{"formula": "Zn2TeSe", "sg": "R3m", "xc": "r2SCAN meta-GGA", "lattice thermal conductivity along the most conductive direction at 300 K (BTE, r2SCAN) [W/(m K)]": 11.39}
{"formula": "zabuyelite (lithium carbonate)", "sg": "C2/c", "xc": "r2SCAN meta-GGA", "lattice thermal conductivity along the most conductive direction at 300 K (BTE, r2SCAN) [W/(m K)]": 8.47}
{"formula": "melilite-type Be2Y2GeO7", "xc": "r2SCAN meta-GGA", "lattice thermal conductivity along the most conductive direction at 300 K (BTE, r2SCAN) [W/(m K)]": 5.76}
{"formula": "Zn2MgAs2", "sg": "P-3m1", "case": "temperature: 300", "xc": "r2SCAN meta-GGA", "lattice thermal conductivity along the most conductive direction at 300 K (BTE, r2SCAN) [W/(m K)]": 2.81, "r2SCAN-BTE orientationally averaged lattice thermal conductivity at 300 K in the isotopically pure limit [W/(m K)]": 2.48, "four-phonon contribution to the total scattering rate of heat-carrying phonons at 300 K (BTE, r2SCAN) [%]": 10.7, "phonon mean free path at 50% cumulative lattice thermal conductivity at 300 K (BTE, r2SCAN) [nm]": 12.1, "lattice thermal conductivity κa at 300 K from r2SCAN BTE calculations [W/(m K)]": 2.81, "κph(300 K) parallel to b from the Peierls–Boltzmann equation at the r²SCAN level [W/(m K)]": 2.81}
{"formula": "HgLi2SiTe4", "sg": "I-42m", "xc": "r2SCAN meta-GGA", "lattice thermal conductivity along the most conductive direction at 300 K (BTE, r2SCAN) [W/(m K)]": 1.71, "increase in κL from natural abundance to isotopically pure at 300 K in r2SCAN [%]": 1.1}
{"formula": "scandium tellurate (Sc2TeO6)", "sg": "P2_12_12_1", "xc": "r2SCAN meta-GGA", "lattice thermal conductivity along the most conductive direction at 300 K (BTE, r2SCAN) [W/(m K)]": 6.51}
{"formula": "ZnCd3Se4", "sg": "P-43m", "xc": "r2SCAN meta-GGA", "lattice thermal conductivity along the most conductive direction at 300 K (BTE, r2SCAN) [W/(m K)]": 5.75}
{"formula": "BeZnTe2", "sg": "I-42d", "case": "temperature: 300", "xc": "r2SCAN+rVV10", "lattice thermal conductivity along the most conductive direction at 300 K (BTE, r2SCAN) [W/(m K)]": 17.16, "r2SCAN-BTE orientationally averaged lattice thermal conductivity at 300 K in the isotopically pure limit [W/(m K)]": 17.72, "four-phonon contribution to the total scattering rate of heat-carrying phonons at 300 K (BTE, r2SCAN) [%]": 9.7, "phonon mean free path at 50% cumulative lattice thermal conductivity at 300 K (BTE, r2SCAN) [nm]": 201.0, "lattice thermal conductivity κa at 300 K from r2SCAN BTE calculations [W/(m K)]": 17.16, "κph(300 K) parallel to b from the Peierls–Boltzmann equation at the r²SCAN level [W/(m K)]": 17.16}
{"formula": "ZnK4P2", "sg": "R-3m", "xc": "r2SCAN+rVV10", "lattice thermal conductivity along the most conductive direction at 300 K (BTE, r2SCAN) [W/(m K)]": 1.69}
{"formula": "Cu2SiTe3", "sg": "Cc", "xc": "r2SCAN meta-GGA", "lattice thermal conductivity along the most conductive direction at 300 K (BTE, r2SCAN) [W/(m K)]": 6.49, "r2SCAN-BTE orientationally averaged lattice thermal conductivity at 300 K in the isotopically pure limit [W/(m K)]": 6.35, "four-phonon contribution to the total scattering rate of heat-carrying phonons at 300 K (BTE, r2SCAN) [%]": 11.9, "phonon mean free path at 50% cumulative lattice thermal conductivity at 300 K (BTE, r2SCAN) [nm]": 123.4, "lattice thermal conductivity κa at 300 K from r2SCAN BTE calculations [W/(m K)]": 6.45, "κph(300 K) parallel to b from the Peierls–Boltzmann equation at the r²SCAN level [W/(m K)]": 6.12}
{"formula": "ZnAlAsSe", "sg": "R3m", "xc": "r2SCAN meta-GGA", "lattice thermal conductivity along the most conductive direction at 300 K (BTE, r2SCAN) [W/(m K)]": 19.28}
{"formula": "NbTaCu6Se8", "sg": "F-43m", "xc": "r2SCAN meta-GGA", "lattice thermal conductivity along the most conductive direction at 300 K (BTE, r2SCAN) [W/(m K)]": 5.76}
{"formula": "ZnCd4Te5", "sg": "R3m", "xc": "r2SCAN+rVV10", "lattice thermal conductivity along the most conductive direction at 300 K (BTE, r2SCAN) [W/(m K)]": 3.79}
{"formula": "CdCu2SiTe2S2", "sg": "C2", "xc": "r2SCAN meta-GGA", "lattice thermal conductivity along the most conductive direction at 300 K (BTE, r2SCAN) [W/(m K)]": 3.91}
{"formula": "C5N4", "sg": "I-4", "case": "temperature: 300", "xc": "r2SCAN meta-GGA", "lattice thermal conductivity along the most conductive direction at 300 K (BTE, r2SCAN) [W/(m K)]": 467.70, "r2SCAN-BTE orientationally averaged lattice thermal conductivity at 300 K in the isotopically pure limit [W/(m K)]": 470.29, "four-phonon contribution to the total scattering rate of heat-carrying phonons at 300 K (BTE, r2SCAN) [%]": 0.0, "phonon mean free path at 50% cumulative lattice thermal conductivity at 300 K (BTE, r2SCAN) [nm]": 425.8, "lattice thermal conductivity κa at 300 K from r2SCAN BTE calculations [W/(m K)]": 460.31, "κph(300 K) parallel to b from the Peierls–Boltzmann equation at the r²SCAN level [W/(m K)]": 460.31}
{"formula": "SnBeAsP", "sg": "Cc", "xc": "r2SCAN meta-GGA", "lattice thermal conductivity along the most conductive direction at 300 K (BTE, r2SCAN) [W/(m K)]": 28.78}
{"formula": "ilmenite-type magnesium metastannate", "xc": "r2SCAN meta-GGA", "lattice thermal conductivity along the most conductive direction at 300 K (BTE, r2SCAN) [W/(m K)]": 14.05}
{"formula": "BeHgTe2", "sg": "I-42d", "xc": "r2SCAN meta-GGA", "lattice thermal conductivity along the most conductive direction at 300 K (BTE, r2SCAN) [W/(m K)]": 1.75}
{"formula": "InBiS3", "sg": "P2_1/m", "xc": "r2SCAN+rVV10", "lattice thermal conductivity along the most conductive direction at 300 K (BTE, r2SCAN) [W/(m K)]": 2.37}
{"formula": "LaSiTe3", "sg": "P21/c", "xc": "r2SCAN meta-GGA", "lattice thermal conductivity along the most conductive direction at 300 K (BTE, r2SCAN) [W/(m K)]": 0.99, "increase in κL from natural abundance to isotopically pure at 300 K in r2SCAN [%]": 0.96}
{"formula": "SrGeTeO6", "sg": "P312", "case": "temperature: 300", "xc": "r2SCAN meta-GGA", "lattice thermal conductivity along the most conductive direction at 300 K (BTE, r2SCAN) [W/(m K)]": 12.54, "r2SCAN-BTE orientationally averaged lattice thermal conductivity at 300 K in the isotopically pure limit [W/(m K)]": 10.48, "four-phonon contribution to the total scattering rate of heat-carrying phonons at 300 K (BTE, r2SCAN) [%]": 5.0, "phonon mean free path at 50% cumulative lattice thermal conductivity at 300 K (BTE, r2SCAN) [nm]": 35.9, "lattice thermal conductivity κa at 300 K from r2SCAN BTE calculations [W/(m K)]": 12.54, "κph(300 K) parallel to b from the Peierls–Boltzmann equation at the r²SCAN level [W/(m K)]": 12.54}
{"formula": "MgP2", "sg": "Pna2_1", "xc": "r2SCAN meta-GGA", "lattice thermal conductivity along the most conductive direction at 300 K (BTE, r2SCAN) [W/(m K)]": 14.94}
{"formula": "normal spinel magnesium aluminate", "case": "temperature: 300", "xc": "r2SCAN meta-GGA", "lattice thermal conductivity along the most conductive direction at 300 K (BTE, r2SCAN) [W/(m K)]": 35.79, "r2SCAN-BTE orientationally averaged lattice thermal conductivity at 300 K in the isotopically pure limit [W/(m K)]": 36.24, "four-phonon contribution to the total scattering rate of heat-carrying phonons at 300 K (BTE, r2SCAN) [%]": 2.7, "phonon mean free path at 50% cumulative lattice thermal conductivity at 300 K (BTE, r2SCAN) [nm]": 87.1, "lattice thermal conductivity κa at 300 K from r2SCAN BTE calculations [W/(m K)]": 35.79, "κph(300 K) parallel to b from the Peierls–Boltzmann equation at the r²SCAN level [W/(m K)]": 35.79, "expt.": "thermal conductivity = 0.15 W/(cm K) (spinel, single crystal, 298 K)"}
{"formula": "Zn2OSe", "sg": "I-42d", "xc": "r2SCAN meta-GGA", "lattice thermal conductivity along the most conductive direction at 300 K (BTE, r2SCAN) [W/(m K)]": 12.27}